Simulation summary

a-SiAlZnBaOx (Si:Al:Zn:Ba = 45:23:21:11) / r2SCAN+rVV10 (remark: a learned potential made the glass) / mass density (ρ): 3.354 g cm⁻³ / modulus of elasticity in tension: 71.770 GPa / average coordination number of the cations: 4.472 / mean bond distance: 1.961 angstrom / formation energy E_f: -2.860 eV/atom
amorphous Sb28As13Te59 / r2SCAN+rVV10 (remark: a learned potential made the glass) / mass density (ρ): 5.737 g cm⁻³ / modulus of elasticity in tension: 21.186 GPa / average coordination number: 2.660 / mean bond distance: 2.835 angstrom / formation energy E_f: 0.035 eV/atom
amorphous Zn57Si30Ge13 oxide / r2SCAN+rVV10 (remark: a learned potential made the glass) / mass density (ρ): 4.23 g cm⁻³
a-PbAlBiTeOx (Pb:Al:Bi:Te = 26:17:12:45) / r2SCAN+rVV10 (remark: a learned potential made the glass) / mass density (ρ): 6.33 g cm⁻³